Formula	System	Method	Remark	Result
an extra Al atom in amorphous SiO2 of low density	mean over cells' lowest sites	HSE06 on r2SCAN geometries	not checked against measurements; the glass is a bond-switching model	transition level above valence band (+1/0) 4.90 eV
hydroxylated α-Al2O3(0001), with 15.3 bridging OH per nm²	band of the C-C stretch of CH bonded to two C and Hf (mixed with the bend of CH bonded to two C and Hf; the highest in wavenumber of 4 such; one mode per cell) at the reacting site after the step O-H* + Hf(MeCp)2Me(OMe) → O-Hf(MeCp)2(OMe)* + CH4, 1.4 nm² cell	GGA-PBEsol	such values missed their lab check in r2SCAN+rVV10; the product may have lower forms	harmonic wavenumber 1497 cm-1
otherwise H-passivated (110) surface of Si	band of the Si-H stretch of SiH bonded to three Si (one mode per cell) at the reacting site before the step SbH3(g) → SbH2* + H* (at two bonded surface atoms (bare Si and bare Si)), 1.3 nm² cell	r2SCAN+rVV10	-	mean length of the stretching bonds 1.493 Å; Cartesian force constant between the bond's two atoms (along the bond) 16.0 eV/Å²
tetragonal (P42/nmc) Hf0.5Zr0.5O2 with Ba on 3.12% of the cation sites and compensating vacancies on 1.56% of the O sites	clamped to the polar phase's (111) plane at +2% biaxial strain, in its own lowest orientation, one quasi-random Zr16Hf15BaO63 cell	GGA-PBEsol	not checked against measurements; the tetragonal cell is distorted, and is tetragonal only on average	mean optical permittivity 5.30
amorphous SiO2 surface with a coverage of 4.1 OH/nm²	etch step (*O)2SiF2 + HF(g) + MeOH(g) → (*O)SiF3 + *OH + CH3OH(g) (HF breaking the Si-O back bond, with MeOH as the proton's relay; once the site has reacted with 1 HF), at the Si that starts bonded to F at 1.57, F at 1.58, O at 1.60 and O at 1.61 Å, whose 1.61 Å bond breaks, 1.45 nm² cell	rev-vdW-DF2//r2SCAN+rVV10	not checked against measurements; one patch of a glass that a learned potential made; one site of one small amorphous model; the surface is metastable, as it has a lower form	co-adsorption energy of both molecules before reaction (negative if bound) -1.58 eV; reaction energy (from the separated reactants to the separated products) -0.60 eV; reaction energy (from the separated reactants to the adsorbed products, before desorption) -1.21 eV; desorption energy of the gaseous product 0.61 eV
CH3CHCHC(CH3)O on Al-terminated θ-CuAl2(001)	-	detailed balance with unit sticking on rev-vdW-DF2	this method missed its lab check on binding energies	log10 of the desorption rate constant in s⁻¹ (200 °C) -5.7; log10 of the desorption rate constant in s⁻¹ (300 °C) -1.4; log10 of the desorption rate constant in s⁻¹ (400 °C) 1.6
bare Mo(110)	reaction MoO2Br2 → MoOBr2* + O*, 1.12 nm² cell	r2SCAN+rVV10	a structure isn't fully relaxed; an unconfirmed saddle	lower bound on the transition state's imaginary frequency 85 cm-1
amorphous indium gallium zinc oxide (In:Ga:Zn = 3:1:1 in atomic ratio) with interstitial hydrogen	168-atom sample no. 3, Fermi level at the conduction band minimum, against ½H2	DD-PBE0	a learned potential made the glass; the activation energy is too high, to judge by measurements; corrected for the glass's own relaxation	lowest formation energy plus long-range migration barrier (charge +1) 0.41 eV
amorphous InGaZnO4 of low density (5.53 g/cm³)	Ga atom (bonded to 4 O; 4.00 Å from the defect) at interstitial H (charge +1; as a hydroxyl; nearest metals Ga at 2.3 Å, In at 2.8 Å, In at 2.9 Å, In at 3.2 Å and In at 3.3 Å)	r²SCAN	such values missed their lab check; a learned potential made the glass	quadrupole coupling C_Q of ⁷¹Ga 18.0 MHz; field-gradient asymmetry η 0.12
single Li atom on freestanding GaS monolayer with one S vacancy in the top S layer	-	rev-vdW-DF2 on r2SCAN+rVV10 geometries	not checked against measurements	barrier to pass through the sheet from where it lands (from above) 1.38 eV; barrier to pass through the sheet from where it lands (from below) 1.58 eV
clean (10-10)-oriented AlN surface	W atom (in F4W; bonded to 4 F, and to 2 N of the surface) of reacted WF6 (split into F4W (on Al and N) and 2 × F (on Al)), coverage 1.08 per nm²	HSE06 ΔSCF on r2SCAN+rVV10 geometries	its lab check passed, but had no case like this; its calibration, in a metal, may not carry over; other products may be lower; less sure, as electrons probably drifted into a level that the hole pulls down; less sure for a transition metal in a compound	core-level W 4f7/2 binding energy (from the vacuum level of the adsorbate-free surface, calibrated to one measured line) 40.61 eV
isolated neutral Fe–Mo atom pair	lowest electronic state found, spin-unrestricted	scalar-relativistic r2SCAN	-	expectation value of S² (0.6 Å apart) 6.01; expectation value of S² (0.7 Å apart) 2.08; expectation value of S² (0.8 Å apart) 2.12; expectation value of S² (0.9 Å apart) 2.18; expectation value of S² (1 Å apart) 2.03; expectation value of S² (1.1 Å apart) 1.29
Chevrel-phase SnMo6Se8	r2SCAN structure	r2SCAN with spin–orbit coupling	-	product ρλ of resistivity and mean free path (constant mean free path, along a) 76.3 ×10⁻¹⁶ Ω m²; product ρλ of resistivity and mean free path (constant mean free path, along c) 51.3 ×10⁻¹⁶ Ω m²; product ρλ of resistivity and mean free path (constant mean free path, from the conductivity's mean over directions) 65.6 ×10⁻¹⁶ Ω m²
CH3CHO adsorbed on Ir(211)	-	rev-vdW-DF2	this method missed its lab check	adsorption energy (negative if bound) -1.67 eV; formation energy (against CH4(g), H2O(g) and H2(g)) 0.88 eV
Ge dangling bond back-bonded to three Ge atoms near the SiO2/Ge(001) interface	0.7 Å into the Ge from interface 1, total charge +1, reaction: Ge-H + H in a bond of the channel → bare Ge + H2	r²SCAN	one path at one site in one model; not checked against measurements	energy of the initial state relative to the neutral dangling bond alone, H2 in the gas and a hole at the valence edge of Ge 0.46 eV; energy of the transition state relative to the neutral dangling bond alone, H2 in the gas and a hole at the valence edge of Ge 1.33 eV; energy of the final state relative to the neutral dangling bond alone, H2 in the gas and a hole at the valence edge of Ge 0.63 eV
clean W(110) surface	reaction Mo(CO)6 → Mo(CO)5* + CO* at a full inhibitor layer of butanal (bound by butanal → C4H7O* + ½ H2; 4.0 per nm²), less one molecule per cell,, 1.48 nm² cell	optB88-vdW//r2SCAN+rVV10	not checked against measurements	reaction energy (from the separated reactants to the adsorbed products) -2.59 eV
the aqueous reaction HF + SiH(OH)(SiH3)2 → SiF(OH)(SiH3)2 + H2	undissociated molecules at 1 mol/L in pure water, no explicit solvent	LC-ωPBE-D3(BJ)/SMD//B3LYP-D4	checked against only a few measurements; the continuum hydrates HF too weakly	Gibbs energy of reaction at 25 °C -101.3 kJ/mol
monoclinic gallia	O vacancy paired with the Ga vacancy (V(O)–V(Ga)), charge -1, on the Ga site with 4 O at 1.84 to 1.87 Å, the Ga site with 4 O at 1.84 to 1.87 Å, the O site with 3 Ga at 1.84 to 1.94 Å and the Ga site with 4 O at 1.84 to 1.87 Å	r²SCAN	such values missed their lab check	initial-state O 1s binding-energy shift from the perfect crystal (one atom 3.9 Å from the defect's centre, the lower in value of 2 sorts there) -0.95 eV; initial-state O 1s binding-energy shift from the perfect crystal (one atom 3.9 Å from the defect's centre, the higher in value of 2 sorts there) -0.84 eV; initial-state O 1s binding-energy shift from the perfect crystal (one atom 5.6 Å from the defect's centre) -1.72 eV; initial-state O 1s binding-energy shift from the perfect crystal (one atom 6.5 Å from the defect's centre) 0.49 eV
β-Si3N4(0001) with 6.0 NH2 and 6.0 NH per nm²	C atom (in C3H12HfN3; bonded to 3 H and N) of the adsorbed product of the step N-Hf(NH2)(NEtMe)2* + NH3 → N-Hf(NH2)2(NEtMe)* + HNEtMe (earlier: Hf(NEtMe)4 binds at N-H and loses NEtMe as HNEtMe, then NH3 replaces the grafted group's NEtMe with NH2, releasing HNEtMe), coverage 0.67 per nm²	r2SCAN+rVV10	the product may have lower forms	shortest bond length C-H 1.09 Å; longest bond length C-H 1.10 Å; bond length C-N 1.45 Å; height above the adsorbate-free surface's top heavy atom 2.9 Å
amorphous In-Ga-Zn-O (In:Ga:Zn = 4:1:1)	In atom (neighbours O at 2.13, 2.22, 2.25, 2.27 and 2.36 Å; H at 1.91 Å; nearest metal Ga at 3.17 Å; 1.91 Å from the defect) at an O vacancy holding one H (charge +1; as H on metal; the missing O was bonded to 3 In and 1 Ga; nearest metals In at 2.1 Å, Ga at 2.2 Å, In at 2.3 Å, In at 2.7 Å and Zn at 3.0 Å)	HSE06 on r2SCAN geometries	such values missed their lab check, which had only other elements; a learned potential made the glass	quadrupole coupling C_Q of ¹¹⁵In -198 MHz; field-gradient asymmetry η 0.52
phosphosilicate glass (PSG) with P:Si = 1:8 (Si32P4O74 model)	one NO molecule	transition-state theory on rev-vdW-DF2 on r2SCAN+rVV10 geometries	not checked against measurements; the glass is a bond-switching model; the search can miss sites where the gas takes an electron or reacts; uncertain by an order of magnitude or more; a real film may be far more permeable	log10 of the permeability in mol/(m s Pa) (dilute gas, 25 °C, median over 5 cells) -28.7; log10 of the permeability in mol/(m s Pa) (dilute gas, 200 °C, median over 5 cells) -23.8; log10 of the permeability in mol/(m s Pa) (dilute gas, 400 °C, median over 5 cells) -21.3; log10 of the permeability in mol/(m s Pa) (dilute gas, 900 °C, median over 5 cells) -18.7
amorphous In-Ga-Zn-O (In:Ga:Zn = 2:1:2)	O atom (bonded to 1 In, 1 Ga and 2 Zn; 2.95 Å from the defect) at an O vacancy holding two H (charge 0; as two H on metals; the missing O was bonded to 2 In, 1 Ga and 1 Zn; nearest metals Zn at 1.9 Å, In at 2.2 Å, Ga at 2.3 Å, In at 2.6 Å and Zn at 3.1 Å)	HSE06 on r2SCAN geometries	such values missed their lab check; a learned potential made the glass; includes a lasting rearrangement of the glass	quadrupole coupling C_Q of ¹⁷O -2.25 MHz
isolated neutral H–Ti atom pair	lowest electronic state found, head-on collision, by centre-of-mass energy	scalar-relativistic Hartree-Fock	not checked against measurements	distance of closest approach (at 1000 eV) 0.1414 Å; distance of closest approach (at 3000 eV) 0.0678 Å
SiH3(NMe2) adsorbed on bare monoclinic HfO2(-111)	coverage 0.76 per nm², intact	r2SCAN+rVV10	-	net Bader charge on the adsorbate 0.29 e; vacuum level shift on adsorption -0.05 eV
reaction RuCp(CO)* → Ru(CO)* + (Cp)* on Ru(10-15)	-	RPBE//rev-vdW-DF2	-	activation barrier from the adsorbed reactant 0.93 eV
clean Co(0001) surface	bis(ethylcyclopentadienyl)ruthenium adsorbed on a full inhibitor layer of 3-hexyne (bound by hexyne → C6H9* + ½ H2; 3.4 per nm²), less one molecule per cell,, 1.47 nm² cell	transition-state theory on r2SCAN+rVV10	not checked against measurements; with estimated vibrations	Arrhenius activation energy of molecular desorption (250 °C) 0.71 eV; log10 of the prefactor of molecular desorption in s⁻¹ (250 °C) 18.2; log10 of the rate constant of molecular desorption in s⁻¹ (150 °C) 9.8; log10 of the rate constant of molecular desorption in s⁻¹ (250 °C) 11.4; log10 of the rate constant of molecular desorption in s⁻¹ (350 °C) 12.5
isolated neutral Li–Ar atom pair	lowest electronic state found, positive if the Ar end is positive	scalar-relativistic r2SCAN	-	dipole moment (0.25 Å apart) 2.45 D; dipole moment (0.3 Å apart) 2.04 D; dipole moment (0.35 Å apart) 1.63 D; dipole moment (0.4 Å apart) 1.37 D; dipole moment (0.45 Å apart) 1.32 D; dipole moment (0.5 Å apart) 1.47 D
ligand redistribution RhF6(g) + AlH(CH3)2(g) → RhHF5(g) + Al(CH3)2F(g)	-	r2SCAN-D4//ωB97X-D3(BJ)	not checked against measurements; a species has a lower, rearranged form	reaction enthalpy at 298 K -216.7 kJ/mol
initially bare Cu(100), after adsorbing 7.9 O per nm²	removal of one surface atom as CuO(g), 1.01 nm² cell	r2SCAN+rVV10	not checked against measurements; an upper bound	removal energy (at the easiest site found, with any ligands taken from the surface) 5.75 eV
monoclinic (P21/c) ZrO2 with Ni on 3.12% of the cation sites and compensating vacancies on 1.56% of the O sites	stress-free, one quasi-random Zr31NiO63 cell	DFT-LDA	not checked against measurements	shortest edge of the pseudocubic cell 5.092 Å; middle edge of the pseudocubic cell 5.160 Å; longest edge of the pseudocubic cell 5.257 Å
isolated neutral Na–Y atom pair	lowest electronic state found, head-on collision, by centre-of-mass energy	scalar-relativistic LDA	not checked against measurements	distance of closest approach (at 1000 eV) 0.4794 Å; distance of closest approach (at 3000 eV) 0.313 Å
elementary step SiH4* → SiH3* + H* on Si-covered Rh(111) with 9.9 preadsorbed Si atoms per nm²	1.01 nm² cell	optB88-vdW//rev-vdW-DF2	not checked against measurements	reaction energy (each species adsorbed separately) -0.96 eV